When the (211) surface of BiMgSbO6 (space group P42nm) is calculated with r2SCAN meta-GGA (remark: may be polar), the E_surf is 1.44 J/m2.